| crystal | space group | functional | result | expt. |
|---|---|---|---|---|
| triclinic Sr3Au2O4 | P-1, triclinic | r2SCAN | net magnetization 0.00 μB per atom | - |
| rhombohedral As2O3 | R3m, rhombohedral | r2SCAN+U | theoretical density 3.53 g/cm3 | As2O3 (arsenolite, Fd-3m): density = 3.86 g/cm³ (298 K) |
| monoclinic BaGa3SbO5 | C2, monoclinic | r2SCAN | calculated energy band gap 0.00 eV | - |
| Hf2MoO5 | P-1 | r2SCAN | formation energy per atom -3.00 eV per atom | - |